Simulation summary

gas-phase reaction InEt2(hmds) + HF → InEtF(hmds) + C2H6, hmds: bis(trimethylsilyl)amido
functional: ωB97M-V//PBE0-D3(BJ)
remark: not checked against measurements
reaction enthalpy ΔHr at T = 298 K: -104.8 kJ/mol
Gibbs free energy change of the reaction at 298 K and 1 bar: -108 kJ/mol
Gibbs free energy change of the reaction at 500 K and 1 bar: -111 kJ/mol
Gibbs free energy change of the reaction at 700 K and 1 bar: -114 kJ/mol

gas-phase reaction Ru(dmap)3 + H2O → Ru(OH)(dmap)2 + Hdmap, dmap: 1-dimethylamino-2-propoxo
functional: ωB97M(2)//PBE0-D3(BJ)
remark: not checked against measurements
reaction enthalpy ΔHr at T = 298 K: 39.7 kJ/mol

gas-phase reaction TeH(NHMe) → TeH2 + HN=CH2
functional: CCSD(T)//PBE0-D3(BJ)
remark: not checked against measurements
reaction enthalpy ΔHr at T = 298 K: 46.2 kJ/mol

gas-phase reaction H2O + Si(NH2)(OSiH3)3 → NH3 + Si(OH)(OSiH3)3, second reactant: a molecular model of an amino group on oxide; surface modeled: silicon oxynitride
functional: PW6B95-D3(BJ)//ωB97X-D3(BJ)
remark: not checked against measurements
enthalpy change of the reaction at 298 K: -43.5 kJ/mol